Calculated properties

r²SCAN predicts that C on Si's site next to Ga on Si's site in 4H-SiC in P63mc (4H polytype, charge -1, Cs symmetry, local vibrational mode: the 3rd highest of 4, in a phonon gap) has a weight in the mode's kinetic energy distribution (KED) of a single C at 1.69 Å from the defect C, highest of 3 such atoms of 0.31, a mode kinetic energy fraction on the 2nd largest contributor of the 3 C neighbors 1.69 Å from the defect's C of 0.22, a KE(defect C)/KE(mode) of 0.11, a fraction of the mode's kinetic energy on one C atom 1.69 Å from the defect C (3rd largest among 3 such atoms) of 0.06, a fraction of the mode's kinetic energy on one C atom 1.62 Å from the defect C atom of 0.03 and a kinetic energy fraction of the mode localized on a C atom near the defect of 0.02. r²SCAN gives Mg on Ga's site next to Si on Ga's site in wurtzite GaN in P63mc (charge 0, C1 symmetry, local vibrational mode: the 8th highest of 9, in a phonon gap) a KE(defect Si)/KE(mode) of 0.42, a mode kinetic energy fraction on N at 1.79 Å from the defect Si atom (higher value of 2 such neighbors) of 0.12, a fraction of the mode's kinetic energy on one N atom 1.78 Å from the defect Si atom of 0.09, a fraction of the mode's kinetic energy on an N atom 1.79 Å from the defect's Si (smaller fraction of 2 such atoms) of 0.04, a fraction of the mode's kinetic energy on one N atom 1.74 Å from the defect Si atom of 0.03 and a kinetic energy fraction of the mode localized on a Mg atom near the defect of 0.03. r²SCAN predicts that a silicon–silicon defect pair (Si_{In}–Si_{In}) in bixbyite In2O3 in Ia-3, #206 (charge +2, C1 symmetry, local vibrational mode: the 5th highest of 8 found about its light atoms, mainly a stretch of O-Si) (remark: further local modes may be missing) has a fraction of the mode's kinetic energy on one O atom 1.70 Å from the defect Si atom of 0.63, a fraction of the mode's kinetic energy on the defect Si atom that is farther from its nearest O of 0.21, a fraction of the mode's kinetic energy on one O atom 1.67 Å from the defect Si atom of 0.04 and an angle of the motion from a ⟨111⟩ direction for the defect's Si with the longer distance to its nearest O of 17 °. r²SCAN predicts that a boron–vacancy defect pair (B_{Si}–V_{O}) in HfSiO4 in I41/amd, #141 (charge 0, Cs symmetry, local vibrational mode: the highest of 2) has a KE(defect B)/KE(mode) of 0.69, a fraction of the mode's kinetic energy on one O atom 1.39 Å from the defect B atom of 0.13, a mode kinetic energy fraction on O at 1.40 Å from the defect B atom (higher value of 2 such neighbors) of 0.05, a fraction of the mode's kinetic energy on an O atom 1.40 Å from the defect's B (smaller fraction of 2 such atoms) of 0.05 and a vibration angle of the defect's B atom with respect to the c-axis of 25 °. r²SCAN predicts that a lanthanum–oxygen defect pair (La_{Al}–O_{i}) in α-Al2O3 (charge 0, C1 symmetry, local vibrational mode: the 2nd highest of 2, mainly a stretch of Al-O) (remark: may lie within the host's longitudinal optical band) has a fraction of the mode's kinetic energy on one Al atom 1.73 Å from the defect O atom of 0.20, a KE(defect O)/KE(mode) of 0.16, a normalised kinetic energy distribution (KED) weight of the O atom contributing more to the mode out of 2 nearby of 0.07, a normalised kinetic energy distribution (KED) weight of the O atom contributing less to the mode out of 2 nearby of 0.07 and a squared amplitude of the normalized mass-weighted eigenvector on one O atom at a distance of 1.43 Å from the defect O of 0.02. r²SCAN gives an oxygen–titanium defect pair (O_{S}–Ti_{Mo}) in 2H-MoS2 (2H polytype, at the measured lattice, charge -2, Cs symmetry, local vibrational mode: the highest of 3) a KE(defect O)/KE(mode) of 0.81, a kinetic energy fraction of the mode localized on a S atom near the defect of 0.04, a kinetic energy distribution (KED) fraction for one titanium atom 2.02 Å from the defect's oxygen of 0.04, a kinetic energy distribution (KED) fraction for one molybdenum atom 2.05 Å from the defect's oxygen of 0.04, a kinetic energy distribution (KED) fraction for one molybdenum atom 2.06 Å from the defect's oxygen of 0.04 and a vibration angle of the defect's O atom with respect to the c-axis of 11 °. r²SCAN predicts that a carbon–oxygen defect pair (C_{As}–O_{As}) in zinc-blende AlAs (charge 0, Cs symmetry, local vibrational mode: the 9th highest of 12 found about its light atoms, mostly of atoms other than the defect's C and O, in a phonon gap) (remark: further local modes may be missing) has a mode kinetic energy fraction on Al at 2.04 Å from the defect C atom (higher value of 2 such neighbors) of 0.28, a fraction of the mode's kinetic energy on an Al atom 2.04 Å from the defect's C (smaller fraction of 2 such atoms) of 0.12, a fraction of the mode's kinetic energy on one Al atom 2.05 Å from the defect C atom of 0.10, a KE(defect C)/KE(mode) of 0.09, a kinetic energy fraction of the mode localized on an As atom near the defect of 0.05 and a fraction of the mode's kinetic energy on one Al atom 1.95 Å from the defect C atom of 0.02. r²SCAN gives an yttrium–hydrogen defect pair (Y_{Al}–H_{i}) in wurtzite AlN (charge +1, Cs symmetry, local vibrational mode: the 3rd highest of 4, a bend or wag of H across its bond to N) a KE(defect H)/KE(mode) of 0.78, a fraction of the mode's kinetic energy on one N atom 1.02 Å from the defect H atom of 0.03 and a vibration angle of the defect's H atom with respect to the c-axis of 89 °. r²SCAN gives N on P's site next to O on P's site in zinc-blende InP in F-43m (charge -1, C1 but nearly Cs symmetry, local vibrational mode: the 4th highest of 5) a KE(defect O)/KE(mode) of 0.88, a fraction of the mode's kinetic energy on one In atom 2.20 Å from the defect O atom of 0.03, a fraction of the mode's kinetic energy on one In atom 2.18 Å from the defect O atom of 0.02 and a displacement angle θ relative to ⟨110⟩ (defect O) of 9 °. r²SCAN predicts that a fluorine–hydrogen defect pair (F_{O}–H_{i}) in zircon-type ZrSiO4 (charge 0, C1 symmetry, local vibrational mode: the 3rd highest of 4, in a phonon gap) has a normalised kinetic energy distribution (KED) weight of the O atom contributing more to the mode out of 2 nearby of 0.24, a kinetic energy distribution (KED) fraction for one silicon atom 1.46 Å from the defect's hydrogen of 0.22, a KE(defect H)/KE(mode) of 0.17 and a normalised kinetic energy distribution (KED) weight of the O atom contributing less to the mode out of 2 nearby of 0.10.